Calculated properties

HSE06-D3(BJ)//r²SCAN+rVV10 predicts that the reaction [C4H9S]* + HfCpCl3 → Cl* + [C4H9S]Hf(C5H5)Cl2 (HfCpCl3 = trichloro(cyclopentadienyl)hafnium) at a full inhibitor layer of butanethiol (bound by BuSH + OH* → C4H9S* + H2O; 3.3 per nm²) on amorphous HfO2 with 6.7×10¹⁴ OH/cm² (cell footprint 1.19 nm²) (remark: not checked against measurements; from a constrained structure, not a true saddle; one patch of a glass that a learned potential made; the constraint may raise the top; the products lie above the transition state) has a transition-state energy (relative to the separated reactants) of -0.32 eV.
optB88-vdW//r²SCAN+rVV10 predicts that the reaction [C2H5S]* + Hf(NMe2)4 → NMe2* + [C2H5S]Hf(NMe2)3 (Hf(NMe2)4 = tetrakis(dimethylamido)hafnium) at a full inhibitor layer of diethyl disulfide (bound by Et2S2 → 2 C2H5S*; 2.7 per nm²), less one molecule per cell, on bare tungsten(110) (cell footprint 1.48 nm²) (remark: not checked against measurements; an unconfirmed saddle) has a transition-state energy (relative to the separated reactants) of -0.16 eV and an activation barrier (from the adsorbed state) of 0.97 eV.
r²SCAN+rVV10 predicts that the reaction MoCl5 → MoCl4* + Cl* at a full inhibitor layer of pentanenitrile (bound by BuCN → C5H8N* + ½ H2; 2.8 per nm²), less one molecule per cell, on bare TiN(100) (1.78 nm² cell) (remark: not checked against measurements; an unconfirmed saddle; its electronic state is in doubt) has a transition-state energy (relative to the separated reactants) of -5.17 eV, an activation barrier (from the adsorbed state) of 0.45 eV and a shift of the transition-state energy by the inhibitor (inhibited less uninhibited surface, each at its best site) of 0.46 eV.